Simulation summary

Calculations on an O atom (neighbours Ga at 1.83 Å (which has 5 O), Zn at 2.03 Å (4 O), In at 2.14 Å (6 O), In at 2.25 Å (5 O); 3.19 Å from the defect) at an O vacancy (charge 0; the missing O was bonded to 2 In and 1 Ga; nearest metals Ga at 1.6 Å, In at 1.8 Å, In at 2.4 Å, Ga at 3.3 Å and Zn at 3.4 Å) in amorphous phase of InGaZnO4 (3 K/ps quench) (broadened by 1 eV, energy scale aligned to the experimental peak of ZnO) with r2SCAN with half a core hole (remark: such values missed their lab check; a learned potential made the glass) yield an onset of the O K-edge absorption (where the cross-section reaches 0.25 Mb) of 532.15 eV, a centroid of the O K-edge absorption (over 528 to 548 eV) of 539.08 eV, a peak energy of the O K-edge absorption (1st of 2 peaks) of 535.3 eV and a peak energy of the O K-edge absorption (2nd of 2 peaks) of 540.1 eV.